* Ru_i in amorphous MgAl₂O₄, charge: +1, configurational average over supercells: DFT (r2SCAN) (remark: a learned potential made the glass) Ru Bader charge, transition-state configuration of migration 0.47 e, total spin moment at the transition state (TS) of the hop 3 Bohr magnetons, Ru nearest-neighbor distance at the top of the migration barrier 1.98 angstrom, strain energy of the glass at the transition state of migration 2.82 eV
* non-crystalline In–Ga–Zn oxide with [In]:[Ga]:[Zn] = 2:1:3, 14 O atoms (those within 4 Å of the defect) at an O vacancy holding one H (charge -1; as H on metal; the missing O was bonded to 2 In and 1 Ga; nearest metals In at 1.9 Å, Ga at 1.9 Å, In at 2.4 Å, Zn at 2.6 Å and Zn at 3.3 Å): DFT (r2SCAN) (remark: not checked against measurements; a learned potential made the glass; it may ionize in a larger cell; metals trap two of the electrons, and in HSE06 such forms are almost never as stable as charge +1; without the cell's charged background, about 0.2 eV higher per unit of positive charge) mean O 1s ΔBE (initial state, same atoms, defective minus defect-free) -0.08 eV